DFT results

We ran PBE+D3(BJ) on Bi<sub>4</sub>Sb<sub>4</sub>Te<sub>11</sub>Se (space group Pm, monoclinic) and found that its ΔH<sub>mix</sub> relative to BiSbTe<sub>3</sub> (C2/m) and BiSbSe<sub>3</sub> (C2/m) is 6.810 meV atom⁻¹.